[r2SCAN+rVV10] Nb2SiSe4 (space group P21/c): mean Bader atomic volume of niobium = 13.5 Å3, mean Bader atomic volume of silicon = 13.2 Å3, mean Bader atomic volume of selenium = 27.6 Å3
[r2SCAN meta-GGA] Cr3PdN (space group P-4m2): mean Bader atomic volume of chromium = 10.7 Å3, mean Bader atomic volume of palladium = 20.8 Å3, mean Bader atomic volume of nitrogen = 9.7 Å3
[r2SCAN meta-GGA] V5WAl2 (space group P-4m2): mean Bader atomic volume of vanadium = 12.7 Å3, mean Bader atomic volume of tungsten = 24.4 Å3, mean Bader atomic volume of aluminum = 12.2 Å3
[r2SCAN meta-GGA] Zr2MnGa8 (space group P4/mmm): mean Bader atomic volume of zirconium = 14.9 Å3, mean Bader atomic volume of manganese = 12.5 Å3, mean Bader atomic volume of gallium = 17.8 Å3
[r2SCAN meta-GGA] RhPt2Ag (space group P4/mmm): mean Bader atomic volume of rhodium = 13.4 Å3, mean Bader atomic volume of platinum = 16.8 Å3, mean Bader atomic volume of silver = 14.7 Å3
[r2SCAN meta-GGA] Ce2VWN6 (space group P21/c): mean Bader atomic volume of cerium = 15.6 Å3, mean Bader atomic volume of vanadium = 6.8 Å3, mean Bader atomic volume of tungsten = 9.4 Å3, mean Bader atomic volume of nitrogen = 11.5 Å3
[r2SCAN+rVV10] FrEuMnSe3 (space group Cmcm): mean Bader atomic volume of francium = 43.1 Å3, mean Bader atomic volume of europium = 19.0 Å3, mean Bader atomic volume of manganese = 14.4 Å3, mean Bader atomic volume of selenium = 39.2 Å3
[r2SCAN meta-GGA] Sr3WO6 (space group Cc): mean Bader atomic volume of strontium = 16.4 Å3, mean Bader atomic volume of tungsten = 8.6 Å3, mean Bader atomic volume of oxygen = 14.3 Å3
[r2SCAN+U] BaNi(PO4)2 (space group C2/m): mean Bader atomic volume of barium = 24.5 Å3, mean Bader atomic volume of nickel = 6.5 Å3, mean Bader atomic volume of phosphorus = 2.9 Å3, mean Bader atomic volume of oxygen = 14.3 Å3
[r2SCAN meta-GGA] Sc2PtGe (space group P21/m): mean Bader atomic volume of scandium = 11.2 Å3, mean Bader atomic volume of platinum = 28.5 Å3, mean Bader atomic volume of germanium = 25.5 Å3
[r2SCAN meta-GGA] LiNdTi2O6 (space group Pmc21): mean Bader atomic volume of lithium = 3.5 Å3, mean Bader atomic volume of neodymium = 15.0 Å3, mean Bader atomic volume of titanium = 7.0 Å3, mean Bader atomic volume of oxygen = 13.3 Å3
[r2SCAN meta-GGA] Sc3Zr8 (space group C2/m): mean Bader atomic volume of scandium = 13.9 Å3, mean Bader atomic volume of zirconium = 27.1 Å3
[r2SCAN meta-GGA] Pb6(BP4O16)(PO4) (space group P-4): mean Bader atomic volume of lead = 22.1 Å3, mean Bader atomic volume of boron = 1.1 Å3, mean Bader atomic volume of phosphorus = 2.8 Å3, mean Bader atomic volume of oxygen = 15.4 Å3
[r2SCAN+rVV10] Rb2MnS2 (space group Ibam): mean Bader atomic volume of rubidium = 28.8 Å3, mean Bader atomic volume of manganese = 12.9 Å3, mean Bader atomic volume of sulfur = 36.5 Å3
[r2SCAN meta-GGA] Li2ScPuSe4 (space group P2/m): mean Bader atomic volume of lithium = 4.1 Å3, mean Bader atomic volume of scandium = 11.1 Å3, mean Bader atomic volume of plutonium = 20.7 Å3, mean Bader atomic volume of selenium = 35.1 Å3
[r2SCAN meta-GGA] HfNb2Zn (space group P4/mmm): mean Bader atomic volume of hafnium = 15.7 Å3, mean Bader atomic volume of niobium = 19.0 Å3, mean Bader atomic volume of zinc = 17.8 Å3
[r2SCAN meta-GGA] Ni2MnIn (space group I4/mmm): mean Bader atomic volume of nickel = 13.7 Å3, mean Bader atomic volume of manganese = 11.7 Å3, mean Bader atomic volume of indium = 15.8 Å3
[r2SCAN meta-GGA] YAu8Al4 (space group I4/mmm): mean Bader atomic volume of yttrium = 14.8 Å3, mean Bader atomic volume of gold = 23.4 Å3, mean Bader atomic volume of aluminum = 6.7 Å3
[r2SCAN+U] K3PuI6 (space group P21/c): mean Bader atomic volume of potassium = 24.0 Å3, mean Bader atomic volume of plutonium = 23.0 Å3, mean Bader atomic volume of iodine = 59.5 Å3
[r2SCAN meta-GGA] Zn4MnSe5 (space group Cm): mean Bader atomic volume of zinc = 14.7 Å3, mean Bader atomic volume of manganese = 15.2 Å3, mean Bader atomic volume of selenium = 31.6 Å3
[r2SCAN meta-GGA] Sr2NiZn7 (space group P-4m2): mean Bader atomic volume of strontium = 19.1 Å3, mean Bader atomic volume of nickel = 18.4 Å3, mean Bader atomic volume of zinc = 19.7 Å3
[r2SCAN meta-GGA] ZrNi6Ga6 (space group Immm): mean Bader atomic volume of zirconium = 14.0 Å3, mean Bader atomic volume of nickel = 12.2 Å3, mean Bader atomic volume of gallium = 13.7 Å3
[r2SCAN meta-GGA] La2Rh5Sb2 (space group P4/mmm): mean Bader atomic volume of lanthanum = 20.5 Å3, mean Bader atomic volume of rhodium = 19.8 Å3, mean Bader atomic volume of antimony = 21.4 Å3
[r2SCAN meta-GGA] Mn3CoRu2As3 (space group Amm2): mean Bader atomic volume of manganese = 11.0 Å3, mean Bader atomic volume of cobalt = 11.8 Å3, mean Bader atomic volume of ruthenium = 16.4 Å3, mean Bader atomic volume of arsenic = 16.7 Å3